DFT results

Calculations on the band of the antisymmetric Si-Cl stretch of Cl bonded to Si (2 modes per cell) at the reacting site after the step O-H* + Si(nPr)Cl3 → O-SiCl3* + C3H8 on Q³ α-cristobalite SiO2(101) surface (4.9 SiOH nm⁻²) (cell area 1.6 nm²) with rev-vdW-DF2 (remark: not checked against measurements; the product may have lower forms) yield an IR intensity per cell with the field normal to the surface of 1.2 km/mol.

Calculations on the band of the bend of H bonded to two Ge (mixed with the bend of GeH bonded to two Ge; the lower in wavenumber of 2 such; one mode per cell) at the reacting site after the step H* + H* → H2(g) (with both atoms from the first of two neighbouring top atoms that aren't dimerised (GeH-H and GeH-H); each site atom also has an outer H) on Ge(001)(2×1)-H (cell area 2.6 nm²) with rev-vdW-DF2 (remark: not checked against measurements; the product may have lower forms) yield an IR intensity per cell with the field normal to the surface of 0.0 km/mol.

With r²SCAN+rVV10, we obtain for the band of the Sb-H stretch of SbH2 bonded to Si (the lower in wavenumber of 2 such; one mode per cell) at the reacting site after the step SbH3(g) → SbH2* + H* (at the two atoms of one dimer (bare Si and bare Si)) on clean Si(001)-(2×1) surface (cell area 2.4 nm²) (remark: not checked against measurements; this method's intensities are noisy on Si and Ge, and weak ones by twofold or more; the product may have lower forms) an IR intensity per cell with the field normal to the surface of 1.1 km/mol.

With DFT-PBEsol, we obtain for the band of the symmetric N-H stretch of NH2 bonded to Hf (one mode per cell) at the reacting site after the step N-HfCl3* + NH3 → N-HfCl2(NH2)* + HCl (earlier: HfCl4 binds at N-H and loses Cl as HCl) on (0001)-oriented β-Si3N4 with 6.0 NH2 and 6.0 NH surface species per nm² (cell area 1.5 nm²) (remark: not checked against measurements; the product may have lower forms; rough, from few k-points) an in-plane IR intensity per cell (x + y) of 2.4 km/mol.